At the r²SCAN+rVV10 level, LaBiO [P4/nmm] shows a net magnetic moment μ of 0.00 Bohr magnetons per atom. At the DFT-HSE06 level, CaMgS2 [R-3m] shows a net magnetic moment μ of 0.00 Bohr magnetons per atom. At the DFT-r2SCAN level, Nb2SnB2 [Immm] shows a net magnetic moment μ of 0.00 Bohr magnetons per atom. According to BEEF-vdW, Pt4ZnSn7 [P-43m] has a net magnetic moment μ of 0.00 Bohr magnetons per atom.